Simulation summary

GeNi$_5$Si in P4/mmm, In$_\text{Ge}$, 1 in 4 by DFT-HSE06 → DOS within ~0.4 eV of E$_F$ 0.254 states/eV per atom
Al$_3$GaP$_3$Sb in R3m by B3LYP → elastic stiffness coefficient c$_{13}$ 32.76 GPa, elastic stiffness coefficient c$_{33}$ 151.7 GPa, elastic stiffness coefficient c$_{44}$ 43.08 GPa, VRH Poisson's ratio 0.228, empirically estimated Vickers hardness 7.186 GPa
Au$_4$PtY$_5$ in P4/mmm by DFT-PBEsol → DOS within ~0.2 eV of E$_F$ 0.632 states/eV per atom
SZn in P3m1, Ge$_\text{Zn}$ (site 1 of 8), 1 in 24 by DFT-r2SCAN → substitution energy E$_{sub}$ 2.8 eV
As$_2$BK$_3$ in C2/c by HISS → calculated minimum direct energy gap 2.610 eV
C$_6$Ti$_3$VZr$_2$ in P4/mmm, Ta$_\text{Zr}$, 1 in 8 by r2SCAN+SOC → DOS within ~0.4 eV of E$_F$ 0.269 states/eV per atom
Al$_4$HfNi$_2$Zn in I4/mmm, Ti$_\text{Hf}$, 1 in 4 by r2SCAN+SOC (remark: doubtful: it includes the strain energy of another functional's geometry) → substitution energy E$_{sub}$ 0.1 eV
Pb$_7$S$_3$Se$_3$Te in Cm, Na$_\text{Pb}$ (site 2 of 7), 1 in 21 by DFT-PBEsol → substitution energy E$_{sub}$ -0.6 eV
Cu$_2$O$_4$S$_2$Sb$_2$Y in I4/mmm, Br$_\text{S}$, 1 in 8 by OFR2 → DOS within ~0.4 eV of E$_F$ 0.248 states/eV per atom
NbO$_4$V in C2/c, Pb$_\text{V}$, 1 in 4 by r2SCAN+rVV10 → total spin moment m$_s$ of the cell 5 μB, maximum local spin moment 1.559 μB
Ta2MoGe2Si4 in C2, neutral Si vacancy (next to 2 Ge, 3 Mo, 3 Si and 2 Ta), 27-atom cell by DFT-r2SCAN → average displacement of first-nearest-neighbor atoms away from the defect site -0.026 Å, largest displacement of a host atom 0.186 Å
Ti2Ru in Cmcm, neutral Ru vacancy, 36-atom cell by DFT-r2SCAN → DOS within ~0.4 eV of E$_F$ 0.794 states/eV per atom
BaGe6 in P21/m, Sr substituting for Ba, 1 in 4 by DFT-PBEsol → substitution energy E$_{sub}$ 0.4 eV
Al$_4$LaSc in F$\bar{4}$3m by BLYP → DOS within ~0.4 eV of E$_F$ 0.627 states/eV per atom
CsSe$_4$TlY$_2$ in P$\bar{6}$m2 by DFT-HSE06 → calculated minimum direct energy gap 3.045 eV
Ga$_2$S$_2$SeTeZn in P1 by DFT-PBEsol → directional harmonic mean hole mass ⟨1/m$_h$*⟩⁻¹ 0.300 mₑ, Voigt–Reuss–Hill shear modulus 25.40 GPa, Hill-averaged Young's modulus 63.73 GPa, maximum zone-centre phonon frequency ω$_{max}$ of the modelled cell 340.0 cm^-1, mixing energy relative to ZnGa$_2$S$_2$Te$_2$ and ZnGa$_2$S$_2$Se$_2$ in the P1 structure 4.003 meV atom⁻¹, VRH Poisson's ratio 0.255
Ir$_2$RhTe$_6$ in C2/m, Sb$_\text{Ir}$, 1 in 12 by DFT-PBEsol → substitution energy E$_{sub}$ 1.7 eV
Nb2WReSe8 in Pmm2, Sb substituting for Se (site 3 of 4), 1 in 16 by rVV10 → a-axis lattice constant 3.441 Å, unit-cell edge length b 13.02 Å, c lattice constant 5.924 Å, ⟨d$_{NN}$⟩ (dopant site, 3-fold coordination) 2.813 Å, relative change in volume per atom 1.150 %
Gd$_2$O$_3$ in Ia$\bar{3}$, substitutional vanadium impurity at the Gd site (site 2 of 2), 1 in 16 by DFT-HSE06 (remark: doubtful) → calculated widest band gap in the vicinity of the Fermi level 3.594 eV [experiment: undoped Gd2O3 (bixbyite, Ia-3): band gap 5.3 eV]
Co$_2$MnNi$_4$Pd in P$\bar{4}$m2 by r2SCAN-L → total magnetic moment per atom 1.2 μB per atom
GeSi$_5$Sn$_6$ in P3m1, V$_\text{Sn}^{×}$ (site 5 of 6), 36-atom cell, from the pure elements by MS2 (remark: doubtful: it includes the strain energy of another functional's geometry) → formation energy E$_f$ 3.7 eV
TlHClBr in Cm, (010) surface, 15.0 Å film by DFT (LDA) → ionisation energy 6.3 eV
α-MoTe$_2$, As$_\text{Mo}$, 1 in 8 by rev-vdW-DF2 → substitution energy E$_{sub}$ 2.8 eV
Nb$_4$RuTa$_4$ in I4/mmm by BEEF-vdW → DOS within ~0.4 eV of E$_F$ 1.042 states/eV per atom
Ru$_5$ScV$_4$ (110) in P4/mmm, 4.2 Å film by HISS → calculated energy gap 0.0 eV
BaGe$_2$MgPt (100) in I$\bar{4}$m2, 8.8 Å film by DFT-PBEsol → WF 3.4 eV
Mg$_2$SeTe (110) in P4/mmm, 17.1 Å film by DFT-HSE06 → calculated energy gap 1.7 eV
Ga$_2$InP$_2$Sb in Cm by DFT-PBEsol → electron effective mass m* 0.05 mₑ
CoMo$_5$Ta$_6$ in Immm, V$_\text{Mo}^{×}$ (site 3 of 3), 24-atom cell by DFT-PBEsol → DOS within ~0.4 eV of E$_F$ 0.711 states/eV per atom
MgSr$_2$Zn, slab model of the (110) surface, about 14 Å thick (on the ordered crystal's own axes) by vdW-DF3-opt1 → DOS within ~0.2 eV of E$_F$ 0.830 states/eV per atom
BMg$_3$N$_3$ (0001) in P6$_3$/m, 4.5 Å film by DFT-r2SCAN → surface energy 0.8 J/m2
BNi$_2$ in I4/mcm, Ta$_\text{Ni}$, 1 in 16 by DFT-PBEsol → substitution energy E$_{sub}$ 0.3 eV